Calculated properties

With LAK on r2SCAN geometries, we obtain for C-substituted InSb (F-43m, 3.12% C occupancy on the Sb site, 4.5×10²⁰ cm⁻³) (ordered doping with neutral centers, lattice parameters constrained to undoped r2SCAN+rVV10 values, excluding spin-orbit coupling) (remark: the same calculation in HSE06 missed its lab check) a calculated band gap change of the undoped host at the same hole concentration in a jellium background of -0.002 eV, an increase in the absorption threshold energy on adding the same number of holes to the undoped host in jellium of 0.397 eV, an optical effective mass of the undoped host with the same number of holes in a jellium background of 0.381 m_0 and a bare plasma energy of the undoped host with the same number of holes in jellium of 1.28 eV.
Calculations on W on the Hf site (WHf) in polar orthorhombic hafnium dioxide [Pca2_1] (charge +1, spin 1/2, about C1 symmetry, nucleus: Hf with 7 O at 2.03 to 2.26 Å, 3.48 Å from the atom with the most spin) with DFT-HSE06 (remark: hardly checked against measurements for such a metal; the electron may be partly the host's own; the isotropic part lacks core polarization) yield a principal component of A(¹⁷⁷Hf) with the smallest absolute value of 8.14 MHz, a principal component of A(¹⁷⁷Hf) with the second-largest magnitude of 8.67 MHz and a ¹⁷⁷Hf HFC principal value Aii (greatest in magnitude) of 9.60 MHz.
With rev-vdW-DF2, we obtain for the band of the rock of CH2 bonded to C and Ru (mixed with the bend of OH bonded to two Al; twist of CH2 bonded to C and Ru; the 3rd highest in wavenumber of 3 such; one mode per cell) at the reacting site after the step Ru(dmbd)(CO)3 → Ru(dmbd)(CO)2* + CO (dmbd = 2,3-dimethylbutadiene) on hydroxylated α-Al2O3(0001), with 15.3 bridging OH per nm² (1.4 nm² cell) (remark: such values missed their lab check in r2SCAN+rVV10; the product may have lower forms) a harmonic wavenumber of 756 cm^-1.
Calculations on ruthenium at the (110) twist boundary (Σ3) of bcc molybdenum (on Mo sites, solute coverage 2.37 atoms/nm²) with r2SCAN + Landauer transport (remark: this method missed its lab check on pure metals' clean boundaries; may not be converged) yield a solute-induced increase in specific grain boundary resistance of 0.009 fΩ m², a specific resistance of 0.769 fΩ m², a mean electron reflection probability of 47.1 % and a conductance per area from the Landauer formula of 0.6123 ×10¹⁵ S/m².
With DFT-HSE06, we obtain for a Zn-site vacancy (VZn) in zinc-blende ZnTe (spin-polarized, total moment 1 μB at charge state -1 and 0 μB at charge state -2) (remark: from an extrapolated curve; such values missed their lab check) a ΔE_rel at q = -1, initial geometry q = -2 of 0.11 eV and a Huang–Rhys factor in charge state -1, starting from the geometry of charge state -2 of 10.
With r2SCAN ΔSCF on r2SCAN+rVV10 geometries, we obtain for a surface Si atom (bonded to 3 Co and Si, and to Cl and Mo of the adsorbate; 0.1 Å above the adsorbate-free surface's top heavy atom) beside reacted MoOCl4 (split into Cl2MoO (on Co and Si), Cl (on Si) and Cl (on Co and Si)) on (111)-oriented CoSi2 with a bare surface ending in the atomic planes Si, Co, Si (coverage = 0.91/nm2) (remark: its lab check passed, but had no case like this; other products may be lower) a BE(Si 2p3/2) relative to the Fermi edge with single-line experimental calibration of 99.76 eV, a Si 2p3/2 core-level shift with respect to the substrate line of 0.37 eV, an initial-state term of ΔEB(Si 2p3/2) relative to the substrate line of 0.34 eV and a final-state component of the Si 2p3/2 CLS (referenced to the substrate line) of 0.03 eV.
Calculations on the reaction Si(CH2CH2CF3)(CH3)2-OSiH3 + OH⁻ (aqueous Si–O cleavage, cluster model for silylated oxides or low-k films) (3 extra explicit H2O, [etchant] = 1 M, associative pathway) with r2SCAN-D4/SMD//B3LYP-D4 (remark: this method missed its lab check) yield a Gibbs free energy of the reactant complex relative to the separated reactants at 25 °C of 30.6 kJ/mol, an activation free energy from the separated reactants to the first transition state (Si–O bond formation) at 25 °C of 70.1 kJ/mol, a Gibbs free energy change for forming the intermediate adduct from the separated reactants at 25 °C of 65.6 kJ/mol, a Gibbs free energy of TS2 (Si–O bond cleavage) relative to the separated reactants at 25 °C of 70.9 kJ/mol and a ΔGPC relative to isolated reactants (T = 25 °C) of -2.5 kJ/mol.
Calculations on the reaction of OH⁻ with SiF3-C2H5 in water that breaks the Si-C bond (cluster model of an as-made or post-plasma low-k film) (3 added explicit waters, c(etchant) = 1 mol/L, associative path instead of the lowest path located) with LC-ωPBE-D3(BJ)/SMD//B3LYP-D4 (remark: this method missed its lab check) yield a free energy of activation ΔG_act (25 °C, max. rise from reactants or any prior minimum) of 146.1 kJ/mol.